(101) surface of α-cristobalite SiO2 with 4.9 Q³ silanols/nm², band of the Si-O stretch of OH bonded to Hf and Si (one mode per cell) at the reacting site before the step O-HfCl3* + H2O2 → O-HfCl2(OOH)* + HCl (earlier: HfCl4 binds at O-H and loses Cl as HCl), 1.6 nm² cell by PBEsol (remark: such values missed their lab check in r2SCAN+rVV10; less sure, as it couples to atoms that were held) -> harmonic frequency ω 807 cm-1
baddeleyite-type hafnium(IV) oxide, hafnium-site titanium neighboring hafnium-site magnesium, net spin 0 μB at charge -2 and 1 μB at charge -3 by DD-r²SCAN (remark: the pair isn't bound at some charges; such values missed their lab check) -> emission bandwidth at 0 K for electron capture by a center of charge -2 0.61 eV